Simulation summary

monoclinic Cr₇Te₈ [#12] was studied in r2SCAN meta-GGA, where its energy of formation equals -0.42 eV per atom. The 119Sn Mössbauer spectrum of Sr2PtSn [P21/m] was studied in r2SCAN meta-GGA, where its isomer shift against CaSnO3 or SnO2 (Sn) equals 1.80 mm/s, its quadrupole splitting (Sn) equals -0.53 mm/s, its field gradient Vzz (Sn) equals 6.29 ×10²¹ V/m² and its field gradient's asymmetry (Sn) equals 0.20. Within r²SCAN+rVV10 shifted to the HSE06 gap, rhombohedral ordered Hf₀.₇₅Zr₀.₂₅S₂ [#166] is found to have a refractive index at 589 nm (across c) of 3.31 and a refractive index at 589 nm (along c) of 2.72. Within r2SCAN meta-GGA, cubic Zr₄Co₇Ge₆ [#229] is found to have an electrons per atom (filled shells, Zr 4d) of 3.2, a band centre from the Fermi level (filled shells, Zr 4d) of -3.00 eV, an electrons per atom (filled shells, Co 3d) of 7.9, a band centre from the Fermi level (filled shells, Co 3d) of -2.15 eV, an electrons per atom (filled shells, Ge 4s) of 1.4 and a band centre from the Fermi level (filled shells, Ge 4s) of -9.60 eV. Within r2SCAN meta-GGA, SmAsO4 [I41/amd] is found to have a mean Bader charge (Sm) of 2.32 e, a mean Bader charge (As) of 2.85 e and a mean Bader charge (O) of -1.29 e. Within r2SCAN meta-GGA, triclinic BiNpO₄(OH)₂ [#2] is found to have a hole mass (at 17° from [01−1]) of 1.0 m_e, a hole mass (at 16° from [1−1−1]) of 1.7 m_e and a hole mass (at 17° from a) of 6.4 m_e. Within r2SCAN meta-GGA, cubic ZrNiRuIn [#216] is found to have a reflectance (450 nm) of 46 %, a reflectance (550 nm) of 51 %, a reflectance (633 nm) of 47 % and a reflectance (650 nm) of 47 %. Within r2SCAN meta-GGA, cubic Ce₆Mg₂₃Ge [#225] is found to have an interband ε2 (0.5 eV) of 86, an interband ε2 (0.75 eV) of 81, an interband ε2 (1 eV) of 47, an interband ε2 (1.25 eV) of 35, an interband ε2 (1.5 eV) of 27 and an interband ε2 (2 eV) of 17.